First-principles data

the Wulff shape of α-PbO2-type (Pbcn) GeO2, with water at a chemical potential of -1.0 eV from a free molecule's energy at 0 K, built from the faces (001), (100), (110) by r2SCAN+rVV10 (remark: not checked against measurements) -> area share of the (110) faces 76 %, area share of the (001) faces 24 %, area share of the (100) faces 0.0 %